First-principles data

Calculations on the TiRuFeAl(110) surface in No. 216 (8.4 Å film) with LDA (remark: doubtful: it includes the strain energy of another functional's geometry) yield a surface energy σ of 2.88 J m-2.
Calculations on a substitutional As impurity at the Si site (As$_\text{Si}$) in Mo$_{6}$GaSi in No. 200 (1 in 4) with GGA-PBEsol yield a ΔE$_{sub}$ of 0.94 eV.
With GGA-PBEsol, we obtain for CuAgAl2O4 in P2/m a mean atomic volume of 10.4 Å³ per atom.
Calculations on a substitutional Pd impurity at the In site (Pd$_\text{In}$) in zinc-blende indium monoantimonide in No. 216 (1 in 16) with GGA-PBEsol (remark: doubtful) yield a total spin magnetic moment of the cell of 0.128 Bohr magnetons and a largest on-site spin moment of 0.011 Bohr magnetons.
Calculations on the (010) facet of lithium zirconium oxide (Li$_{2}$ZrO$_{3}$) in No. 65 (19.0 Å film) with GGA-PBEsol yield an EA of 2.37 eV.
Calculations on a substitutional Sb impurity at the Cd site (Sb$_\text{Cd}$) in ordered CsMg$_{0.5}$Cd$_{0.5}$P in No. 115 (1 in 8) with r²SCAN yield a ΔE$_{sub}$ of 2.29 eV.
With GGA-PBEsol, we obtain for the NdZnAsO(100) surface in No. 129 (4.0 Å film) an avg. NN distance r$_{NN}$ of 2.311 Å, a slab thickness between the outermost nuclei of 2.915 Å and a smallest interatomic separation of 2.189 Å.
With HSE, we obtain for the Cu$_{2}$ZrF$_{8}$(101) surface in No. 97 (9.4 Å film) (remark: doubtful: two programs disagree under PBEsol) a calculated energy band gap of 4.90 eV.